Computed values

## Co2Cr [C2/m], in the CrRh2 lattice
DFT (PBEsol) results
remark: doubtful
largest spin moment on one atom: 2.334 μB

## Al3Ni5 [Cmmm]
DFT (PBEsol) results
density of states within about 0.2 eV of the Fermi level: 0.488 states/eV per atom

## BiLaO2S [P21/m]
DFT (PBEsol) results
bulk modulus: 80 GPa

## ordered HgSe0.8Te0.2 [R-3m]
r2SCAN meta-GGA results
remark: doubtful
density of states within about 0.2 eV of the Fermi level: 0.393 states/eV per atom

## BaKI3 [Cmcm]
DFT-LDA results
remark: doubtful: it includes the strain energy of another functional's geometry
formation energy: -1.93 eV per atom

## Y4Te3S4 [C2/m]
MACE-MPA-0 (machine-learned potential) results
volume: 28.0 Å³ per atom

## Zr3MgAs [Pm-3m]
r2SCAN meta-GGA results
density: 4.876 g/cm³
mean distance to the nearest neighbour: 2.721 Å
lattice constant a: 5.026 Å
mean distance from the As site to its 6 nearest neighbours: 2.513 Å

## TiYLa2 [Pmmm]
DFT (PBEsol) results
remark: without LO-TO splitting
highest zone-center phonon: 174 cm⁻¹